* CsRb2NbSe3Te (Cm), +3% uniaxial strain along [010]: AM05 energy relative to the unstrained cell 1.170 meV/atom, uniaxial stress, positive in tension 0.305 GPa
* A15 V3Au (Pm-3n), +2.4% biaxial strain in the (001) plane, other dimensions held: HSE06 energy relative to the unstrained cell 25.85 meV/atom, mean in-plane stress, positive in tension 11.54 GPa
* BeMgCd2Te4 (P-42m), +1.6% biaxial strain in the (001) plane: GGA-PBEsol energy relative to the unstrained cell 2.319 meV/atom, mean in-plane stress, positive in tension 0.751 GPa
* BaAg2GeSSe3 (P1), -1% uniaxial strain along [100]: PET-OMat-S (machine-learned potential) energy relative to the unstrained cell 0.305 meV/atom, uniaxial stress, positive in tension -0.365 GPa
* SrZnO2 (R-3m), +2.4% biaxial strain in the (0001) plane: GGA-PBEsol energy relative to the unstrained cell 5.038 meV/atom, mean in-plane stress, positive in tension 2.068 GPa
* ordered In0.75Ga0.25P0.75Sb0.25 (R3m), +1.5% uniaxial strain along [1-100]: GGA-PBEsol energy relative to the unstrained cell 1.536 meV/atom, uniaxial stress, positive in tension 1.279 GPa
* brownmillerite Ba2In2O5, +1% biaxial strain in the (001) plane: GGA-PBEsol energy relative to the unstrained cell 1.865 meV/atom, mean in-plane stress, positive in tension 1.758 GPa
* ordered Mg0.75Zn0.25Se (Amm2), +1% biaxial strain in the (010) plane: optPBE-vdW energy relative to the unstrained cell 1.167 meV/atom, mean in-plane stress, positive in tension 0.702 GPa